Calculations on Ta2VPtN (space group P4/mmm) with r2SCAN yield an interband ε2 (0.5 eV) of 59, an interband ε2 (0.75 eV) of 49, an interband ε2 (1 eV) of 23, an interband ε2 (1.25 eV) of 21, an interband ε2 (1.5 eV) of 22 and an interband ε2 (2 eV) of 22.
With r2SCAN, we obtain for Y<sub>3</sub>IrAu<sub>2</sub>Zn<sub>3</sub> (space group P-62m) an interband ε2 (3 eV) of 10 and an interband ε2 (5 eV) of 6.5.